Calculated properties

Formula; Space group; System; Theory; ε∞ (scissor-corrected to the HSE06 gap); Static relative permittivity εr with the bandgap opened to match HSE06
BeAlPTe; R3m, rhombohedral; carriers: electrons; PBEsol, with the gap widened to HSE06's; 7.2; 8.9
In3GaO6; R-3, rhombohedral; -; PBEsol, with the gap widened to HSE06's; 4.1; 11.5